LiC(101) (Immm)/Si(110) (Fd$\bar{3}$m) heterojunction / r2SCAN+rVV10 with HSE06 band edges / valence band offset ΔE$_v$ (positive if lower in Si) -2.32 eV / conduction band offset ΔE$_c$ (positive if lower in Si) 1.20 eV